When Si in place of one Al atom 5.4 Å below the Al-terminated Al3Ti(110) surface is calculated with rev-vdW-DF2, the Si height above the topmost atoms of the clean surface is -5.38 Å, the displacement Δr of Si from its nominal lattice site is 0.02 Å, the Si–Al NN distance is 2.67 Å, the Si–Ti NN distance is 2.80 Å, the Bader charge on Si is -1.58 e and the maximum host-atom displacement is 0.05 Å. When the band of the antisymmetric Si-O stretch of O bonded to two Si (one mode per cell) at the reacting site after the step O-H* + SiPh(OMe)3 → O-SiPh(OMe)2* + MeOH on amorphous SiO₂ surface with 4.1 OH groups per nm² (1.5 nm² cell) is calculated with DFT (PBEsol) (remark: one small patch, and a learned potential made the glass; the product may have lower forms), the mean length of the bonds involved in the stretch is 1.652 Å. When the dissociation of adsorbed SiSiSi into adsorbed Si₂ and Si on Ru(0001) is calculated with harmonic transition-state theory on r²SCAN+rVV10//rev-vdW-DF2 (remark: the same calculation in rev-vdW-DF2 missed its lab check on barriers; an adsorbate's atoms are at most weakly bonded to each other), the log10 kf(200 °C) in s⁻¹ is 11.0, the log10 kf(300 °C) in s⁻¹ is 11.3, the log10 kf(400 °C) in s⁻¹ is 11.4 and the common logarithm of the rate constant of the back reaction in s⁻¹ per site, at 300 °C and unit coverages is 10.6. When the reaction iPrOH → OiPr* + H* (by O-H scission, opening one of the surface's Si-N bonds; iPrOH = isopropanol) on amorphous Si3N4 with 4.3 NH2 and 4.3 NH per nm² (1.16 nm² cell) is calculated with ωB97M-V//r²SCAN+rVV10 (remark: not checked against measurements; its edge-sharing tetrahedra may be unusually reactive; one patch of a glass that a learned potential made; the slab has a lower form), the reaction energy before product desorption, relative to the separated reactants is -1.14 eV. We ran ωB97M(2)//PBE0-D3(BJ) on the gas-phase reaction RhCl(CO)2 → RhCl(CO) + CO (remark: not checked against measurements; spin-orbit coupling is treated only roughly) and found that its BDE_298 is 206.8 kJ/mol. When an H atom (neighbours Ga at 1.63 Å (which has 3 O), Ga at 1.91 Å (4 O); nearest O at 2.45 and 2.70 Å) at an O vacancy holding two H (charge 0; as two H on metals; the missing O was bonded to 1 In and 2 Ga; nearest metals Ga at 1.9 Å, Ga at 2.0 Å, In at 2.2 Å, In at 3.2 Å and Ga at 3.2 Å) in a-In-Ga-O (cation ratio In:Ga = 1:1) is calculated with HSE06 on r²SCAN geometries (remark: such values missed their lab check, which had only other elements; a learned potential made the glass), the C_Q(²H) is 0.082 MHz and the quadrupolar asymmetry is 0.09. When AlFI₂ on the mixed aluminum/cobalt-terminated CoAl (110) surface is calculated with r²SCAN+rVV10//rev-vdW-DF2 (remark: the same calculation in rev-vdW-DF2 missed its lab check on binding energies; an adsorbate has partly split; some starts fell apart, so it may be short-lived; the slab's lower magnetic state isn't used), the harmonic Gibbs free energy of adsorption at 10 Pa and 200 °C is -2.52 eV, the harmonic Gibbs free energy of adsorption at 10 Pa and 300 °C is -2.25 eV and the harmonic Gibbs free energy of adsorption at 10 Pa and 400 °C is -1.98 eV. When Mg on Al's site next to a vacancy of Al in α-Al2O3 (R-3c) (charge -1, spin 1/2, about C1 symmetry, nucleus: Al with 6 O at 1.82 to 2.03 Å, 1.86 Å from the atom with the most spin) is calculated with r²SCAN on HSE06 geometries (remark: the ground state is unsure), the ²⁷Al nuclear quadrupole coupling constant (NQCC) is -1.57 MHz and the site spin magnetisation (Voronoi-cell integration) is -0.005 electrons. When the reaction SiFI* → SiI* + F* on Si-terminated CoSi2(111) is calculated with rev-vdW-DF2 (remark: this method missed its lab check), the barrier height from the adsorbed reactant to the transition state is 0.85 eV. We ran LAK on r²SCAN geometries on a Zn atom (neighbours O at 1.93, 1.98 and 1.98 Å; nearest metal Ga at 2.85 Å; 1.85 Å from the defect) with the most spin in its sphere at an O vacancy (charge +1; the missing O was bonded to 1 In, 1 Ga and 1 Zn; nearest metals Zn at 1.8 Å, In at 1.9 Å, Ga at 2.4 Å, Zn at 3.0 Å and In at 3.3 Å) in amorphous In-Ga-Zn-O (In:Ga:Zn = 2:1:2) (remark: a learned potential made the glass; this form is never the stable one in HSE06) and found that its l = 0 component of the spin population in the atom's PAW augmentation sphere is 0.065 electrons, its p-orbital spin population in the atom's PAW sphere is 0.058 electrons and its d-projected spin population within the atomic PAW sphere is -0.002 electrons. When randomly distributed substitutional S on Al sites in ruthenium monoaluminide (RuAl) (Pm3̄m) (11.8 per 100 lattice sites, or 24% of the Al sites) is calculated with DFT (PBEsol), the calculated density is 8.22 g/cc and the (V − V_perfect)/V_perfect at equal number of lattice sites (uncertainty ≥ 0.5 pp) is -1.0 %. When a Pb_Mg center in rock-salt magnesium monoxide (in its lowest form at each charge) is calculated with DFT (r2SCAN) (remark: the supercell may bias an open shell's anisotropy; not checked against measurements), the slope of defect formation energy vs. (001) biaxial tensile strain, charge state +1, Fermi level at VBM is -233 meV/% and the rate of change of formation energy with axial tensile strain, stress applied along [110] only, charge +1, electron chemical potential at the valence band maximum is -110 meV/%. When a surface Hf atom (bonded to 7 O; 1.5 Å below the adsorbate-free surface's top heavy atom) beside intact adsorbed O3 on monoclinic HfO₂(1̄11) hydroxylated to 2.3 bridged and 2.3 terminal OH groups/nm² (coverage 0.76 per nm²) is calculated with r²SCAN ΔSCF on r²SCAN+rVV10 geometries (remark: its lab check passed, but had no case like this; its calibration, in a metal, may not carry over; less sure for a transition metal in a compound), the Hf 4f7/2 binding energy (referenced to the vacuum level of the adsorbate-free surface, calibrated to one measured line) is 21.64 eV. When the surface reaction TiCl₄* + AlCl₃* → AlCl₄* + TiCl₃* on the Al-terminated γ-TiAl(110) surface is calculated with rev-vdW-DF2 (remark: this method puts whole depositions too far uphill), the ΔEr (each adsorbed species calculated separately) is 0.73 eV. When a N_Ga center in wurtzite gallium mononitride (charge +3, spin 1/2, about Cs symmetry, nucleus: Ga with 4 N at 1.93 to 1.97 Å, 4.96 Å from the atom with the most spin) is calculated with r²SCAN on HSE06 geometries (remark: rough, as it's sensitive to the k-mesh; the isotropic part lacks core polarization; in a test radical the isotropic part was over 25% off the all-electron value), the A_iso(⁶⁹Ga) is -5.21 MHz and the ⁶⁹Ga anisotropic hyperfine parameter b (A∥ = a + 2b) is 0.46 MHz. We ran r²SCAN+rVV10 on a C atom (bonded to 3 H and N; one of 8 alike) of intact adsorbed Zr(NMe2)4 on amorphous InGaZnO4 with 6.9 OH per nm² (coverage 0.86 per nm²) (remark: one small patch, and a learned potential made the glass; the surface is metastable, as it has a lower form; at best metastable, as a reacted form is lower) and found that its d_min(C–H) is 1.09 Å, its d_max(C–H) is 1.10 Å, its C–N bond length is 1.45 Å and its Δz above the uppermost heavy atom of the adsorbate-free surface is 3.8 Å. When the reaction Hf(NMe2)3* → Hf(NMe2)2* + NMe2* (further dissociation; following Hf(NMe2)4 → Hf(NMe2)3* + NMe2*; the grafted Hf is bonded to one N of the surface) on unpassivated TiN(100) surface (1.16 nm² cell) is calculated with RPBE//r²SCAN+rVV10 (remark: not checked against measurements; its electronic state is in doubt), the reaction energy into the product at the optimal site identified is 1.81 eV. When an O atom (bonded to 2 Ga and 1 Zn at 1.87 to 1.88 Å) in a-Ga-Zn-O (cation ratio Ga:Zn = 5:1) (defect-free, quenched sample 2) is calculated with LAK on r²SCAN geometries (remark: such values missed their lab check; a learned potential made the glass), the ¹⁷O C_Q is 5.04 MHz. We ran r²SCAN+rVV10 on the reaction Al-N + HF → Al-F + H-N of one molecule with one Al-N bond in non-crystalline AlN (at one 2.04 Å bond picked for a low transition state, with the attacked Al bonded to 4 N, and the leaving N to 4 Al at angles of 87°, 114° and 116° to the bond, before the molecule comes) (remark: a learned potential made the glass) and found that its atoms-in-molecules (AIM) charge on the Al undergoing attack is 2.39 e and its Bader charge of the leaving nitrogen is -2.38 e. We ran PBEsol on HSE06 geometries on a vacancy of Ge next to a vacancy of Si in zinc-blende SiGe (F-43m) (an ordered alloy, charge -3, spin 1/2, about C1 symmetry, nucleus: Si with 3 Ge at 2.41 to 2.51 Å, 4.28 Å from the atom with the most spin) (remark: sensitive to the k-mesh; rough, as it's sensitive to the k-mesh; the isotropic part lacks core polarization) and found that its isotropic ²⁹Si hyperfine parameter A_iso is -55.3 MHz and its ²⁹Si dipolar hyperfine coupling T (A∥ = a_iso + 2T) is -5.25 MHz. We ran hybrid DFT (HSE06) on the B_C–P_Si center in 4H-carborundum (in its lowest form at each charge) (remark: not checked against measurements) and found that its ΔEf (q = 0) at a hydrostatic volume change ΔV/V0 = -1.5% is 51 meV, its ΔEf (q = 0) at a hydrostatic volume change ΔV/V0 = +1.5% is -51 meV, its formation energy at -2% (001) biaxial strain relative to the unstrained crystal, q = 0 is 114 meV, its formation energy at +2% (001) biaxial strain relative to the unstrained crystal, q = 0 is -120 meV, its change in defect formation energy at -1% strain under uniaxial stress along [100] for charge state 0, most favorable orientation is 23 meV and its change in defect formation energy at +1% strain under uniaxial stress along [100] for charge state 0, most favorable orientation is -23 meV. We ran r²SCAN on r²SCAN+rVV10 geometries on hexagonal MoSe₂ (2H, P63/mmc) with 6.25% P occupancy of the Se site (2.0×10²¹ P atoms/cm³) (bulk layered crystal, periodic array of neutral dopants, at the undoped r2SCAN+rVV10 lattice, no spin-orbit coupling) (remark: not checked against measurements; its carriers are neither clearly free nor bound; the valence band edge is ill-defined) and found that its change in energy with doping of the lowest level arising from valence band edge splitting is -0.478 eV, its spectral weight (SW) of the lowest of the levels split from the top of the valence band is 26 %, its doping-induced shift of the second-lowest VBM-derived level is 0.377 eV and its SW of the 2nd-lowest VBM sublevel is 70 %. We ran B3LYP-D4/C-PCM on the first transition state in the aqueous oxidation of the Ge-Si bond of Ge(OH)3-SiH3 (a cluster model of SiGe) by peracetic acid (3 further explicit waters, etchant at 1 mol/L, multistep oxidation; at this point: Si-O forms and 2 H transfers) and found that its Ge-Si bond distance (bond to the leaving group) is 2.411 Å and its magnitude of the imaginary vibrational frequency is 152 cm-1. We ran B2GP-PLYP-D3(BJ)//ωB97X-D3(BJ) on the gas-phase dissociative electron attachment e⁻ + SiHFBr → SiHF + Br⁻ (remark: not checked against measurements) and found that its thermochemical threshold at 0 K is -0.53 eV.